Calculated properties

Formula & Symmetry & System & Method & Result \\
\hline
HfMn₂Se₆ & C2/m, #12 & at 600 K & r2SCAN+rVV10 & a-axis lattice thermal conductivity of a single 100 nm grain 0.78 W/m-K; b-axis lattice thermal conductivity of a single 100 nm grain 4.5 W/m-K; κ_L along c in a single 100 nm grain 1.3 W/m-K \\
In₆S₇ & P2₁/m, #11 & p-type carriers & HSE06 + SOC & (PF/τ)_max (300 K) 2.9 ×10¹⁰ W/(m K² s); (PF/τ)_max (600 K) 7.0 ×10¹⁰ W/(m K² s); (PF/τ)_max (900 K) 10 ×10¹⁰ W/(m K² s) \\
LiMnO₅P & P-1, #2 & - & r2SCAN+U & √⟨u_a²⟩ of P at 298 K 0.056 Å; P rms displacement from equilibrium along b, ⟨u_b²⟩^(1/2), at 298 K 0.061 Å; rms vibrational amplitude of phosphorus in the c direction at 298 K 0.062 Å; √⟨u_a²⟩ of O at 298 K 0.077 Å; O rms displacement from equilibrium along b, ⟨u_b²⟩^(1/2), at 298 K 0.083 Å; rms vibrational amplitude of oxygen in the c direction at 298 K 0.081 Å \\
Ca2P2S6 & P21/c & electrons & HSE06 + SOC & (PF/τ)_max (300 K) 15 ×10¹⁰ W/(m K² s); (PF/τ)_max (600 K) 27 ×10¹⁰ W/(m K² s); (PF/τ)_max (900 K) 32 ×10¹⁰ W/(m K² s) \\